gaseous SiCl(OEt) (name: chloro(ethoxo)silicon) was studied in G0W0@ωB97X-D3(BJ)//ωB97X-D3(BJ), where its electron binding energy of occupied level 1, numbered downward from the highest with degenerate levels taken together equals 9.8 eV, its electron binding energy of occupied level 2, numbered downward from the highest with degenerate levels taken together equals 11.6 eV, its electron binding energy of occupied level 3, numbered downward from the highest with degenerate levels taken together equals 12.3 eV, its electron binding energy of occupied level 4, numbered downward from the highest with degenerate levels taken together equals 14.0 eV, its electron binding energy of occupied level 5, numbered downward from the highest with degenerate levels taken together equals 14.9 eV and its electron binding energy of occupied level 6, numbered downward from the highest with degenerate levels taken together equals 15.4 eV.

a single Al adatom on Si(100)-(2×1), with one OH and one H on each dimer, and every OH on the same side of the row was studied in rev-vdW-DF2 (remark: the same calculation in r2SCAN+rVV10 missed its lab check on metal adatoms; the adatom is only metastable, as it can react with the surface), where its E$_{ads}$ (vs. isolated atom, negative = bound) equals -1.796 eV.

Within harmonic transition-state theory on rev-vdW-DF2, the dissociation of adsorbed TaCl$_{5}$ into adsorbed TaCl$_{4}$ and Cl on the I-covered, Al-terminated Al$_{3}$Ta(110) surface (4.3 I nm⁻²) (1.4 nm² cell) (remark: this method missed its lab check on clean surfaces' barriers; any barrier to entering the layer is left out) is found to have a decadic logarithm of the reactive sticking coefficient at 300 °C in the absence of blocking by the layer of -3.3.

Within binary-encounter-Bethe (BEB) theory on G0W0 levels//ωB97X-D3(BJ), gaseous AsClBr2 (name: dibromochloroarsine) (remark: not checked against measurements) is found to have an electron-impact total ionization cross section (TICS) at 100 eV of 14.6 Å², an electron-impact total ionization cross section (TICS) at 200 eV of 10.9 Å², an electron-impact total ionization cross section (TICS) at 500 eV of 6.05 Å² and an electron-impact total ionization cross section (TICS) at 1000 eV of 3.59 Å².

Within ωB97M-V//ωB97X-D3(BJ), the product complex of the gas-phase ligand exchange PtF6 + In(CH3)3 → Pt(CH3)F5 + In(CH3)2F (triplet) (remark: not checked against measurements; strong spin-orbit coupling is left out) is found to have a ΔH(298 K) relative to separated reactants of -586.7 kJ mol⁻¹.

Within DD-r2SCAN, the Sc-Cu pair (Sc$_{\mathrm{Hf}}$–Cu$_{\mathrm{i}}$) in m-HfO$_{2}$ (net spin 0 μB at charge 0 and 1 μB at charge -1, in a metastable form at charge 0) (remark: one charge is never the lowest (negative U); such values missed their lab check) is found to have a reorganisation energy λ for q = 0, starting at the q = -1 equilibrium geometry of 1.34 eV, a Huang–Rhys factor S for relaxation in charge state 0 from the geometry of charge state -1 of 37, an effective phonon frequency ħΩ for charge state 0 in the 0/-1 configuration coordinate diagram of 31 meV and an effective phonon frequency ħΩ for charge state -1 in the 0/-1 configuration coordinate diagram of 29 meV.

the reaction Ti(N(CH3)2)2Cl2* → Ti(N(CH3)2)Cl2* + N(CH3)2* on Si-terminated C54-TiSi2(111) precovered with 8.8 Cl per nm² (1.36 nm² cell) was studied in r2SCAN+rVV10//rev-vdW-DF2 (remark: the same calculation in rev-vdW-DF2 missed its lab check on clean surfaces' barriers; the surface itself rearranges; the layer rearranges into a lower form than its reference; counts from the reactant's rearranged layer; the top may be too high, as its layer is in a higher form than the reactant's; the search may have missed a lower arrangement of the layer; may include a further rebuilding of the surface; DFT didn't follow the whole path), where its activation energy from the adsorbed reactant equals 4.12 eV.

Within HSEsol, Al on Si's site next to O on N's site in Si2N2O in Cmc21 (in its lowest form at each charge) (remark: not checked against measurements) is found to have a relaxation volume ΔV$_{rel}$ of the 0 charge state of 2.9 Å3, a slope of the defect formation energy versus biaxial strain in the (001) plane (tensile positive) for charge state 0 of -53 meV/% and a dE_f/dε (uniaxial stress ∥ [100], tensile ε > 0, q = 0) of -38 meV/%.

a vdW heterobilayer (top layer MgCl$_{2}$, bottom layer PtSe$_{2}$, 0° twist, AbC BcA stacking) (sites lettered from the bottom, anions in capitals, strained to a common lattice) was studied in HSE06-D3(BJ) on r2SCAN+rVV10 geometries (remark: not checked against measurements), where its change in electrostatic potential from the bottom vacuum to the top vacuum equals 109.0 mV.

Within optB86b-vdW, a 4-layer MoSe$_{2}$ system with the bottom-to-top layer order AbA, CaC, AbA, BcB (sites lettered from the bottom, anions in capitals) (remark: not checked against measurements; sensitive to the choice of valence shells) is found to have an interlayer binding energy per unit area per interface of 24.97 meV Å⁻².

The ligand transfer F* + BI3 → I* + BFI2, which hands I to a top Al atom (originally bonded to 3 O and 3 F) on fluorinated α-Al$_{2}$O$_{3}$(0001), θ(F) = 15.3 nm⁻² (1.37 nm² cell) was studied in transition-state theory on r2SCAN+rVV10 (remark: this method missed its lab check on barriers; a surface atom is also pulled from its site), where its log10 of the rate of passing over the activation barrier in s⁻¹ per available site, gas reactant at 1 Torr, 150 °C equals -30.0, its log10 of the rate of passing over the activation barrier in s⁻¹ per available site, gas reactant at 1 Torr, 250 °C equals -24.1, its log10 of the rate of passing over the activation barrier in s⁻¹ per available site, gas reactant at 1 Torr, 350 °C equals -20.0, its log10 k (k in s⁻¹) at 150 °C, starting from the adsorbed state equals -21.7, its log10 k (k in s⁻¹) at 250 °C, starting from the adsorbed state equals -15.1 and its log10 k (k in s⁻¹) at 350 °C, starting from the adsorbed state equals -10.6.

polar Pca2₁ HfO$_{2}$ with cation-site fractions of 3.12% Ca and 3.12% W (stress-free, one quasi-random Hf30CaWO64 cell, uniform polarization reversal through the tetragonal structure) was studied in HSE06 on r2SCAN+rVV10 geometries, where its calculated band gap (at the transition state) equals 4.2 eV.

Within HSE06 on r2SCAN geometries, an O atom (bonded to 3 Ga and 1 Zn; 2.54 Å from the defect) at an O vacancy (charge +2; the missing O was bonded to 2 Ga and 2 Zn; nearest metals Ga at 2.2 Å, Ga at 2.4 Å, Zn at 2.5 Å, Zn at 2.8 Å and Ga at 3.4 Å) in amorphous Ga-Zn oxide (Ga:Zn = 5:1) (remark: such values missed their lab check; a learned potential made the glass) is found to have a NQCC C_Q for ¹⁷O of 1.95 MHz.

Substitutional C on the Mg site in cubic MgZn$_{3}$Se$_{4}$ in P-43m (an ordered alloy) was studied in r2SCAN (remark: this charge state isn't settled), where its nearest-neighbour distance d$_{NN}$ of C (neighbour: Se), charge -2 equals 1.80 Å and its C dopant offset from the lattice site at q = -2 equals 2.98 Å.

Within HSE06, substitutional Sn on the Y site in cubic Y$_{2}$O$_{3}$ in Ia-3 (charge -2, spin 1/2, on the Y site with 6 O at a mean 2.28 Å, about C3 symmetry, nucleus: O with 4 Y at 2.26 to 2.32 Å, 4.64 Å from the atom with the most spin, mean of 3 alike) (remark: this charge is never the stable one) is found to have an isotropic ¹⁷O hyperfine constant A$_{iso}$ of -0.87 MHz, a ¹⁷O anisotropic HFCC A$_{aniso}$ (A∥ = A$_{iso}$ + 2A_aniso) of -0.20 MHz, a ¹⁷O nuclear quadrupole coupling e²Qq/h of -0.81 MHz, an asymmetry parameter η of 0.36, a net spin within the atom's Voronoi cell of 0.002 electrons and a p contribution to the site's PAW-sphere spin magnetisation of 0.001 electrons.

Within rev-vdW-DF2, the band of the Si-O stretch of O bonded to B and Si (mixed with the bend of OH bonded to Si; bend of OH bonded to B; the higher in wavenumber of 2 such; one mode per cell) at the reacting site after the step B-O-H* + Hf(NMe2)4 → B-O-Hf(NMe2)3* + HNMe2 (earlier: BCl3 binds at O-H and loses Cl as HCl, then H2O replaces the grafted group's Cl with OH, releasing HCl (twice)) on hydroxylated (101) face of α-cristobalite SiO$_{2}$ with 4.9 OH nm⁻² present as single silanols (1.6 nm² cell) (remark: the product may have lower forms) is found to have an avg. bond length (stretching bonds) of 1.628 Å.

Within DD-PBE0 on HSE06 geometries, the N-Ti pair (N$_{\mathrm{O}}$–Ti$_{\mathrm{Mg}}$) in MgO (charge -1, spin 1, about C2 symmetry, nucleus: Mg with 1 N at 2.07 Å and 5 O at 2.13 to 2.15 Å, 2.93 Å from the atom with the most spin, mean of 2 alike) (remark: the isotropic part lacks core polarization) is found to have a ²⁵Mg Fermi contact term a$_{iso}$ of -0.33 MHz and an anisotropic ²⁵Mg hyperfine coupling constant b (A∥ = a + 2b) of -0.15 MHz.

Vacancy-mediated Zr diffusion on the Ge sublattice in rutile GeO$_{2}$ (path: the lowest for long-range travel along one line, charge -4) was studied in PBEsol (remark: a rival form or path lies close; not checked against measurements), where its migration volume (positive if pressure raises the barrier) equals 0.3 Å3, its strain derivative of the migration barrier for biaxial strain in the (001) plane (tensile positive) equals 109 meV/%, its minimum strain derivative of the migration barrier over orientations, uniaxial stress along [100] (tensile strain positive) equals -26 meV/% and its largest (most positive) strain coefficient of the migration energy among orientations, under uniaxial tension along [100] equals 80 meV/%.

Within r2SCAN, an In atom (bonded to 5 O and 1 H; to 5 O without the defect; 2.18 Å from the defect) at an O vacancy with one H 2.3 Å away (charge -1; as H on metal; the missing O was bonded to 3 In; the metals nearest to the vacant site are In at 1.3 Å, In at 2.0 Å, In at 2.5 Å, In at 3.7 Å and In at 3.8 Å) in non-crystalline In-Ga oxide of metal composition In:Ga = 3:1 (remark: not checked against measurements; a learned potential made the glass; the structure isn't a minimum in HSE06; it may ionize in a larger cell; metals trap two of the electrons, and in HSE06 such forms are almost never as stable as charge +1; without the cell's charged background, about 0.2 eV higher per unit of positive charge; with the core hole its sign may differ) is found to have an In 1s binding energy shift in the initial-state approximation, relative to the In mean in the pristine film of -0.13 eV and an initial-state chemical shift of the In 1s XPS binding energy from the same atom's defect-free value of -0.17 eV.

Within r2SCAN, C on Ga's site with added H near the interface of Al2O3 on GaN(0001) (3.3 Å into the GaN from interface 1, the Ga face, (0001), of GaN against Al2O3) (remark: one site in one model; includes a wider rearrangement of the stack; an unsure charge correction; the passivant doesn't stay bonded at the defect; not checked against measurements) is found to have an E$_{b}$(H) at constant q = +4 (vs. free H atom, E$_{b}$ > 0 means bound) of 3.00 eV, an E$_{b}$(H) at constant q = +3 (vs. free H atom, E$_{b}$ > 0 means bound) of 2.05 eV and an E$_{bind}$(H) (relative to the isolated atom, ε$_{F}$ at the VBM of GaN, positive if exothermic) of 3.00 eV.

Within RPBE on rescaled PBEsol geometries, a suspended (111)-oriented film, 1.2 nm in thickness, of cubic Ni in Fm-3m (6 atomic layers) (remark: this method missed its lab check on elements' work functions) is found to have an electron work function of 4.83 eV.

Sn on Zr's site in monoclinic ZrO2 in P21/c (net spin 1 μB at charge -1 and 0 μB at charge -2) was studied in DD-r2SCAN (remark: one charge is never the lowest (negative U)), where its trap level E$_{t}$ − E$_{v}$ (1-/2-) equals 4.61 eV and its trap depth E$_{c}$ − E$_{t}$ (1-/2-) equals 1.40 eV.

Within RPBE at r2SCAN's lattice, the Be-H pair (Be$_{\mathrm{B}}$–H$_{\mathrm{i}}$) in cubic BN in F-43m (charge 0, Cs symmetry, local vibrational mode: the highest of 2, mainly a stretch of N-H) (remark: rough, as the stretch pulls hard on its neighbours) is found to have a harmonic frequency of 3068 cm^-1.

An O atom (neighbours Ga at 1.76 Å (which has 4 O), Ga at 1.78 Å (4 O)) in glassy Ga$_{2}$O$_{3}$ (defect-free, quenched sample 5) was studied in r2SCAN ΔSCF (remark: not checked against measurements; a learned potential made the glass), where its O 1s core-level shift (CLS) from the mean O binding energy in the pristine film equals -1.04 eV.